First-principles data

compound	space group	case	functional	calculated widest gap in the density of states around EF [eV]	calculated energy of the lowest unoccupied state relative to the highest occupied state [eV]
TaNbO5	P1	substitutional Sn impurity at the Nb site, 1 in every 4 substituted	GGA-PBE	2.348	0.000